| Compound | Case | Method | Remark | Result |
|---|---|---|---|---|
| the gas-phase reaction InH2(NCO) → InH + HNCO | - | transition-state theory on ωB97M-V//PBE0-D3(BJ) | not checked against measurements | lg(k∞/s⁻¹) at T = 200 °C -9.7; lg(k∞/s⁻¹) at T = 300 °C -5.6; lg(k∞/s⁻¹) at T = 400 °C -2.7 |
| gas-phase DI process [InI3]2 + e⁻ → InI3 + InI3⁺ + 2 e⁻ | - | r²SCAN-D4//ωB97X-D3(BJ) | not checked against measurements | 0 K thermochemical threshold energy 10.00 eV |
| corundum (alumina) | Ru interstitial (Ru(i)), spin-polarized, total moment 1 μB at charge state +3 and 0 μB at charge state +2, not the lowest-energy structure but a metastable one at charge state +2 | HISS | such values missed their lab check | FWHM at 0 K of the luminescence from electron capture by a centre of charge +3 0.76 eV; PL FWHM (0 K, hole capture, initial charge +2) 0.75 eV |
| Ir(111) + 7.9 S/nm² (adsorbed on the bare surface) | removal of one surface atom as Ir(g), 0.76 nm² supercell | rev-vdW-DF2//r²SCAN+rVV10 | not checked against measurements; an upper bound | energy cost of removal at the easiest site found, with any ligands abstracted from the surface 8.55 eV |